Computed values

diamond (C), substitutional S next to substitutional S (S_C–S_C), q = -1, S = 1/2, approximate Cs symmetry
functional: r²SCAN on HSE06 geometries
integrated spin density summed over all C sites: 0.70 electrons
integrated spin density summed over all S sites: 0.30 electrons

β-CSi, Si-site Ni (Ni_Si), 3C stacking, Q = 0 e, electron spin 1, symmetry ≈ Cs
functional: r²SCAN on HSE06 geometries
integrated spin density summed over all C sites: 0.79 electrons
integrated spin density summed over all Ni sites: 1.07 electrons
integrated spin density summed over all Si sites: 0.14 electrons